Simulation summary

Calculations on a neutral Ge vacancy in iron digermanide (space group P42/mnm) (calculated in a cell of 24 atoms) with DFT-PBEsol yield a mean outward NN displacement Δr around the defect of -0.067 Å and a displacement d_max of the most displaced host atom of 0.141 Å.